Calculated properties

Mo4Ni3 (P6/mmm) by r2SCAN, from the Fermi surface -> average plasma frequency 4.86 eV